Simulation summary

Compound; Space group; Method; G [GPa]; Young modulus [GPa]; Negative ratio of transverse to axial strain; Density [g cm⁻³]; Bulk modulus of elasticity [GPa]; Elastic anisotropy (universal index); observed
NaSrP; P-62m; r²SCAN+rVV10; 32.5; 77.6; 0.19; 3.13; 42.2; 0.06; -
Ta2NbRu; P4/mmm; r2SCAN; 98.0; 258; 0.32; 13.9; 232; 0.37; -
intermetallic MgPtCuAu; Pmmm; r2SCAN; 64.6; 170; 0.31; 13.4; 151; 0.51; -
intermetallic Sc2MgRh3; P4/mmm; r2SCAN; 66.6; 173; 0.30; 7.35; 141; 0.05; -
RbPrSe2; R-3m; r²SCAN+rVV10; 23.1; 57.7; 0.25; 4.87; 37.8; 0.74; -
rubidium sodium zinc antimonide (RbNaZn2Sb2); P-3m1; r²SCAN+rVV10; 22.1; 53.4; 0.21; 4.65; 24.2; 2.1; -
copper indium phosphide (Cu4InP10); R3m; r2SCAN; 41.6; 104; 0.25; 4.15; 67.1; 0.80; -
lanthanum gold tin silicide (La2Au2SnSi); P3m1; r2SCAN; 35.9; 93.7; 0.30; 9.00; 73.0; 0.75; -
intermetallic TiNb11; Cmmm; r2SCAN; 23.7; 68.0; 0.43; 8.25; 168; 3.0; -
intermetallic Pd12In3Al; P4/mmm; r2SCAN; 40.9; 113; 0.39; 11; 165; 3.0; -
intermetallic Sc5RuGa4; P4/mmm; r2SCAN; 44.9; 116; 0.30; 5.53; 93.4; 3.2; -
intermetallic Sc2MgGa; P4/mmm; r2SCAN; 34.0; 87.1; 0.28; 3.74; 66.3; 5.8; -
Mg2InSbO6; R3; r2SCAN; 87.8; 224; 0.28; 5.65; 166; 0.05; Mg2InSbO6 (rhombohedral Mg3TeO6 type, R-3): density = 5.43 g/cm³ (X-ray density)
strontium aluminum germanide (Sr4Al3Ge); Pmm2; r2SCAN; 20.4; 50.5; 0.24; 3.23; 32.3; 0.72; -
intermetallic Mg5Pd3; P-62m; r2SCAN; 30.5; 81.6; 0.34; 5.33; 82.9; 1.2; -
platinum tin selenide (PtSnSe); Pca21; r2SCAN; 61.8; 157; 0.27; 10.3; 117; 0.19; -
IrSbS; P21/c; r2SCAN; 88.1; 220; 0.25; 9.93; 147; 0.40; IrSbS (pyrite type, P213): density = 10.45 g/cm³ (298 K, ordered, X-ray density)
Mg2PdAu4; I4/mmm; r2SCAN; 40.2; 108; 0.34; 12.3; 112; 0.73; -
Zr2SnN; P63/mmc; r2SCAN; 78.1; 199; 0.28; 7.56; 148; 0.13; -
magnesium tin silicide (Mg6Sn2Si); Immm; r2SCAN; 39.8; 94.3; 0.18; 3.14; 49.6; 0.03; -
Y4Mg3Ga; P4/mmm; r2SCAN; 30.1; 75.0; 0.25; 3.93; 49.1; 2.2; -
intermetallic YMgGa; P-62m; r2SCAN; 53.4; 125; 0.17; 4.50; 64.3; 0.24; -
intermetallic TaNi9Al2; P4/mmm; r2SCAN; 107; 275; 0.29; 9.36; 216; 0.86; -
intermetallic MgNb2Co3Bi3; Cc; r2SCAN; 66.7; 170; 0.28; 10; 128; 0.19; -